PBEsol on HSE06 geometries predicts that the (Zr_{La}–V_{O}) defect complex in hexagonal lanthanum oxide (charge +2, spin 1/2, on the O site with 4 La at a mean 2.39 Å, about C3v symmetry) has a net spin magnetization summed over all La sites of 0.64 electrons, a net spin magnetization summed over all O sites of 0.29 electrons and a net spin magnetization summed over all Zr sites of 0.07 electrons. PBEsol on HSE06 geometries gives the (La_{Zr}–N_{O}) defect complex in m-zirconia (charge +3, spin 1/2, on the O site with 3 Zr at a mean 2.09 Å, about C1 symmetry) a net spin magnetization summed over all La sites of 0.00 electrons, a net spin magnetization summed over all N sites of 0.59 electrons, a net spin magnetization summed over all O sites of 0.37 electrons and a net spin magnetization summed over all Zr sites of 0.04 electrons.